Computed values

Within a mean-field microkinetic model on r2SCAN+rVV10//rev-vdW-DF2 (worse than guessing on published processes), thermal ALD of Rh on Rh(211) using Rh(C2H4)2(acac) and NH3 (doses: 10 Pa for 2 s then 100 Pa for 10 s, with 5 s purges, acac: acetylacetonate) (remark: this model missed its lab check; every site acts as a step edge in the model; the model has no sink for the precursor's carbon, so any that stays limits growth; saturation is unsure, as dense layers rebuild the surface; the slab's lower magnetic state isn't used) is found to have a lowest deposition temperature within the ALD window, scanned from 50 to 400 °C of 375 °C.
Ru thermal ALD process [RuCl2(CO)3]2/O3/H2 on Ru(0001) (doses: 10 Pa for 2 s then 100 Pa for 10 s then 100 Pa for 10 s, with 5 s purges) was studied in a mean-field microkinetic model on optB88-vdW//rev-vdW-DF2 (worse than guessing on published processes) (remark: this model missed its lab check; the model has no sink for the precursor's carbon, so any that stays limits growth), where its lowest deposition temperature within the ALD window, scanned from 50 to 400 °C equals 175 °C.
Within a mean-field microkinetic model on rev-vdW-DF2 (worse than guessing on published processes), thermal ALD of iridium films on Ir(111) from the β-diketonate precursor Ir(acac)(CO)2 with O2 as the second reactant (doses: 10 Pa for 2 s then 100 Pa for 10 s, with 5 s purges, acac: acetylacetonate) (remark: this model missed its lab check; the model has no sink for the precursor's carbon, so any that stays limits growth; rests on which adsorbates are assumed to crowd each other; the precursor may go on decomposing, so the real window may end far lower; the film may be impure) is found to have a lowest deposition temperature within the ALD window, scanned from 50 to 400 °C of 200 °C.